Calculated properties

crystal, space group, case, measured, theory, remark, result
MgSn2Y, "P4/mmm, no. 123", +0.75% shear strain between [001] and [110], -, HISS, -, lowest optical phonon at the zone centre (negative if imaginary) 86.03 cm⁻¹
Ni6TaTl, "P4/mmm, no. 123", -, -, LDA, -, density of states within about 0.2 eV of the Fermi level 0.176 states/eV per atom
HfP3Y2, "P-3m1, no. 164", -, -, r²SCAN, -, "resistivity times mean free path, ρλ (along c) 41.12 10⁻¹⁶ Ω m²"
KCN (potassium cyanide), "Pnma, no. 62", -, "KCN (cubic, Fm-3m): refractive index 1.41 (at 589 nm)", r²SCAN, -, mean electronic relative permittivity 1.543; long-wavelength refractive index (mean over directions) 1.242
BiCsF6Rb2, "R3, no. 146", -0.5% biaxial strain in the (0001) plane, -, GGA-PBEsol, without LO-TO splitting, top optical phonon 417 cm⁻¹
Rh5Zn, "P4/mmm, no. 123", +2.4% biaxial strain in the (001) plane, -, mBEEF, -, calculated band gap 0.00 eV
Nb6W, "C2/m, no. 12", -, -, r²SCAN+rVV10, -, density of states within about 0.2 eV of the Fermi level 1.186 states/eV per atom
Na3PSe4 (sodium tetraselenophosphate), "Pmn2_1, no. 31", on the lattice of Ag3PSe4, -, HSE06, -, lowest optical phonon at the zone centre (negative if imaginary) 30.50 cm⁻¹
CdS4TeZn4, "R3m, no. 160", -, -, PET-MAD-S 1.6 (machine-learned potential), -, elastic constant C44 22.77 GPa; Poisson's ratio (Hill average) 0.315; longitudinal speed of sound in a polycrystal 4.618 km/s; transverse speed of sound in a polycrystal 2.398 km/s; elastic Debye temperature 283.5 K
MoSe8Sn2W, "P3m1, no. 156", on the lattice of Sn2WMoS8, -, HSE06, -, calculated band gap 0.00 eV
GePt2SnZr2, "R3m, no. 160", -, -, B1WC, -, calculated band gap 1.67 eV
4H-zinc sulfide, -, -, band gap 3.85 eV (4H), evGW@r²SCAN, -, calculated smallest direct gap 4.093 eV
In6PSb5, "C222, no. 21", at 1.5 GPa, -, r²SCAN, -, lowest optical phonon at the zone centre (negative if imaginary) 37.84 cm⁻¹
Cl2SSr2, "R-3m, no. 166", on the lattice of Sr2SBr2, -, B1WC, -, calculated band gap 4.98 eV
NbSc2Zn, "P4/mmm, no. 123", -, -, PET-MAD-S 1.6 (machine-learned potential), without LO-TO splitting, top optical phonon 211 cm⁻¹
MoNTa, "P4/nmm, no. 129", -, -, PBEsol+DMFT, -, largest lasting moment of a d shell in the paramagnet 0.134 μB; largest instantaneous moment of a d shell 1.644 μB; mass enhancement of the quasiparticles 1.103